Computed values

With HSE06 hybrid DFT, we obtain for lithium at the aluminum position in AlN (charge -1, spin 1/2, about C3v symmetry, nucleus: Al with 4 N at 1.82 to 1.92 Å, 3.77 Å from the atom with the most spin, mean of 6 alike) (remark: the isotropic part lacks core polarization) an isotropic component of the aluminum-27 hyperfine interaction of -1.39 MHz and a ²⁷Al anisotropic hyperfine constant b (A∥ = a + 2b) of 0.33 MHz.